r2SCAN run on Al3Ru5Ti2 (space group #10) finished: average volume per atom = 14 Å³ per atom
LDA run on Mg2Ge2PAs3 (space group C2), Sn substituting for Ge, 1 in 8 (remark: doubtful: it includes the strain energy of another functional's geometry) finished: ΔE_sub = -0.1 eV
r2SCAN run on Hf2GaC (space group P63/mmc), (11-20) surface, 6.5 Å film finished: mean nearest-neighbour (NN) spacing = 2.260 Å, film thickness (nucleus to nucleus) = 4.836 Å, min. internuclear distance = 2.125 Å
PET-OMat-S (machine-learned potential) run on La5NS4 (space group #139) finished: average volume per atom = 24 Å³ per atom
PBEsol run on BaCd2Ge2Li2 (space group #166) finished: average volume per atom = 22 Å³ per atom
HSE06 run on In3GaO6 (space group R-3), Ge substituting for Ga (site 2 of 2), 1 in 4 (remark: doubtful: it includes the strain energy of another functional's geometry) finished: ΔE_sub = 1.6 eV
r²SCAN+rVV10 run on CoCr2Te4 (space group #12) finished: electronic density of states near the Fermi level (within about 0.2 eV) = 0.318 states/eV per atom, DOS spin polarization near E_F = 23.44 %, largest on-site spin moment = 3.336 μ_B
MS-B86bl run on InMg7Sn2(100) (space group #139), film 4.8 angstroms in thickness (remark: doubtful: it includes the strain energy of another functional's geometry) finished: surface energy per unit area = 0.6 J/m^2
r2SCAN run on Cr2HfN4V(11-20) (space group #160), film 4.5 angstroms in thickness (remark: doubtful) finished: largest on-site spin moment = 3.099 μ_B
PBEsol run on Sc2MoO6 (space group P42/mnm) finished: bulk elastic modulus = 192 GPa
PBEsol+D3(BJ) run on Bi2CaZn2(11-20) (space group #164), film 9.1 angstroms in thickness finished: electron affinity (EA) = 3.3 eV
HSE06 run on InTi2 (space group #63), Mg-for-In substitution, on 1 of 12 sublattice sites finished: electronic density of states near the Fermi level (within about 0.4 eV) = 0.618 states/eV per atom
r²SCAN+SOC run on AgPd2Zn6 (space group #189) (remark: doubtful: it includes the strain energy of another functional's geometry) finished: formation enthalpy = -0.2 eV atom⁻¹
r2SCAN run on GeNbNi(001) (space group #139), film 19.3 angstroms in thickness finished: workfunction = 3.3 eV
r²SCAN+D3(BJ) run on strontium tin oxide (space group #20), neutral O vacancy (site 2 of 4), vs. pure elements, 40 atoms/cell finished: defect formation energy = 4.4 eV
MACE-MPA-0 (machine-learned potential) run on Ag3GaY4 (space group #166), neutral Ag vacancy (site 1 of 2), vs. pure elements, 32 atoms/cell finished: defect formation energy = 1.5 eV